transition-state theory on rev-vdW-DF2//r2SCAN+rVV10 (no better than guessing on published processes) run on bare Ru(0001) versus amorphous Ta2O5 with 4.7 OH per nm², initial uptake of tricarbonyl(trimethylenemethane)ruthenium after the inhibitor trimethoxy(propyl)silane (100 Pa; a full layer wherever it stays), precursor at 10 Pa (remark: this method missed its lab check on sticking probabilities; first steps on ideal surfaces, not a film's selectivity; one patch of a glass that a learned potential made; the slab has a lower form; this approach missed its lab check on selectivity; uptake on Ru(0001) may be too high; uptake on Ta2O5 may be too high) finished: log10 of the relative uptake rate on Ru(0001) versus Ta₂O₅ at 150 °C = 6.5